{"compound": "rock-salt gallium nitride", "system": "uniaxial [001] strain of +1%", "method": "DFT-r2SCAN", "ρ_calc [g/cm3]": 7.349, "average nearest-neighbor distance [angstrom]": 2.106, "min. N–1NN distance [angstrom]": 2.106, "largest N–ligand distance in the first coordination shell [angstrom]": 2.133, "mean transverse strain ε_trans [%]": -0.314, "measured": "unstrained GaN (hexagonal, P63mc): density 6.1 g/cm³ (293 K)"}